Computed values

LAK on r2SCAN geometries predicts that a Zn atom (bonded to 4 O; 3.45 Å from the defect) at interstitial H (charge -1; as a hydroxyl; nearest metals Zn at 2.5 Å, In at 2.7 Å, Ga at 2.8 Å, In at 2.8 Å and In at 3.0 Å) in amorphous phase of In-Ga-Zn-O with 1:3:2 cation stoichiometry (remark: such values missed their lab check; a learned potential made the glass; metals trap two of the electrons, and in HSE06 such forms are almost never as stable as charge +1; includes a lasting rearrangement of the glass) has a ⁶⁷Zn NMR quadrupolar coupling parameter C_Q of -30.5 MHz.
HSE06 on r2SCAN geometries predicts that a Zn atom (bonded to 5 O; to 4 O without the defect; 2.73 Å from the defect) at interstitial H (charge -1; as a hydroxyl; nearest metals Zn at 2.4 Å, Zn at 2.6 Å, Zn at 2.7 Å, Zn at 2.7 Å and Zn at 2.9 Å) in amorphous In-Zn oxide (In:Zn = 1:1) (remark: such values missed their lab check; a learned potential made the glass; it may ionize in a larger cell; metals trap two of the electrons, and in HSE06 such forms are almost never as stable as charge +1; includes a lasting rearrangement of the glass) has a ⁶⁷Zn NMR quadrupolar coupling parameter C_Q of 17.3 MHz.
HSE06 on r2SCAN geometries predicts that a Zn atom (bonded to 4 O; 2.30 Å from the defect) at interstitial H (charge +1; as a hydroxyl; nearest metals Zn at 2.3 Å, Zn at 2.4 Å, In at 2.7 Å, In at 2.8 Å and Ga at 2.9 Å) in amorphous phase of In-Ga-Zn-O with 4:2:3 cation stoichiometry (remark: such values missed their lab check; a learned potential made the glass; the structure isn't a minimum in HSE06; includes a lasting rearrangement of the glass) has a ⁶⁷Zn NMR quadrupolar coupling parameter C_Q of 12.4 MHz.
LAK on r2SCAN geometries predicts that a Zn atom (bonded to 4 O; 2.33 Å from the defect) at interstitial H (charge -1; as H on metal; nearest metals In at 1.8 Å, In at 2.1 Å, Zn at 2.3 Å, In at 3.2 Å and In at 3.3 Å) in amorphous phase of In-Ga-Zn-O with 5:1:3 cation stoichiometry (remark: such values missed their lab check; a learned potential made the glass; usually not the lowest form at this charge; includes a lasting rearrangement of the glass) has a ⁶⁷Zn NMR quadrupolar coupling parameter C_Q of -24.4 MHz.